1. La4BiAs2Te (P2/m): PBEsol elastic Debye temperature 238.4 K